Calculated properties

compound; symmetry; method; volume [Å³ per atom]
1T-HfS2; P-3m1; r²SCAN+rVV10; 22.4